{"compound": "Hf2Cr3Pt", "space_group": "R-3m, no. 166", "method": "PBEsol", "bulk modulus [GPa]": 217}
{"compound": "Al2At3", "space_group": "I4_1/amd, no. 141", "method": "HSE06", "volume [Å^3/atom]": 37}
{"compound": "AuSiAs", "space_group": "R3m, no. 160", "system": "uniaxially strained by +3% along [11-20]", "method": "DD-RSH-CAM", "computed energy band gap [eV]": 1.1}
{"compound": "ScInZnSe3", "space_group": "Cmcm, no. 63", "method": "r2SCAN", "remark": "without LO-TO splitting", "highest-frequency Γ mode without LO–TO splitting [1/cm]": 262}